We ran DFT (LDA) on PtPdTe2Se2 [No. 10] and found that its density of states within about 0.2 eV of the Fermi level is 0.415 states/eV per atom.
We ran PET-OMat-S (machine-learned potential) on Sn2NiCuAg4 [No. 6] (under biaxial strain of -3.6% in the (010) plane) and found that its energy relative to the unstrained cell is 13.53 meV/atom and its mean in-plane stress, positive in tension is -3.878 GPa.
When PbSnO2 [No. 99] (under biaxial strain of -3% in the (001) plane) is calculated with PBE+D3(BJ) (remark: without LO-TO splitting), the highest zone-center phonon frequency is 481 cm⁻¹.
When an ultrathin sheet of molybdenum diselenide is calculated with DFT-PBEsol, the theoretical band gap is 1.57 eV.
We ran PBE+D3 on a sheet of BiInSb2Te6 (remark: doubtful) and found that its electron affinity is 4.55 eV.
When SiGeO4 [Cmmm] is calculated with DFT-PBE, the shear modulus (Hill average) is 154.9 GPa, the Young's modulus (Hill average) is 379.2 GPa, the Poisson's ratio (Hill average) is 0.224, the longitudinal speed of sound in a polycrystal is 9.239 km/s and the transverse speed of sound in a polycrystal is 5.508 km/s.
When double perovskite NbScBa2O6 (under biaxial strain of +0.8% in the (001) plane) is calculated with DFT-PBEsol, the density is 6.077 g/cm³, the mean distance to the nearest neighbour is 2.186 Å, the shortest distance from Sc to its first shell of neighbours is 2.091 Å, the longest distance from Sc to its first shell of neighbours is 2.126 Å and the strain normal to the (001) plane is -0.463 %.
We ran DFT-PBEsol on Ti2HfSr3O9 [No. 123] (-2.4% uniaxial deformation along [001]) and found that its energy relative to the unstrained cell is 8.191 meV/atom and its uniaxial stress, positive in tension is -8.810 GPa.
We ran DFT-PBEsol on AlInO3 [No. 155] (under biaxial strain of +2% in the (10-10) plane) and found that its lattice constant c is 13.86 Å, its density is 5.838 g/cm³, its mean distance to the nearest neighbour is 1.974 Å, its shortest distance from In to its first shell of neighbours is 2.075 Å, its longest distance from In to its first shell of neighbours is 2.329 Å and its strain normal to the (10-10) plane is -1.557 %.
When ZrSnSe4 [Cmmm] (at 6 GPa) is calculated with DFT-r2SCAN, the longest distance from Se to its first shell of neighbours is 2.681 Å and the change in volume is -7.546 %.
We ran PBE+D3(BJ) on WS2 [P63/mmc] (+1.2% biaxial strain in the (0001) plane) and found that its lattice constant a is 3.191 Å, its lattice constant c is 12.08 Å, its density is 7.725 g/cm³, its mean distance to the nearest neighbour is 2.415 Å, its shortest distance from S to its first shell of neighbours is 2.415 Å and its longest distance from S to its first shell of neighbours is 2.415 Å. When unstrained WS2 (2H, P63/mmc) is measured, a = 3.16 Å. When unstrained WS2 (hexagonal, P63/mmc) is measured, the density is 7.5 g/cm³ (298 K).
When BaZrPI [R3m] (-2.4% biaxial strain in the (10-10) plane, other dimensions held) is calculated with DFT-PBE, the density of states within about 0.2 eV of the Fermi level is 0.357 states/eV per atom.
We ran r2SCAN+rVV10 on PdSnSe4 [No. 10] and found that its density of states within about 0.2 eV of the Fermi level is 0.207 states/eV per atom.
When BiAlNb [No. 9] is calculated with DFT (LDA), the density of states within about 0.4 eV of the Fermi level is 0.607 states/eV per atom.
We ran DFT-PBEsol on TiSnBa2O6 [No. 99] (+1.5% [001]/[100] shear strain) and found that its theoretical band gap is 2.56 eV.
When Cr3Si-type Ta3Si is calculated with LAK, the volume is 17.2 Å³ per atom.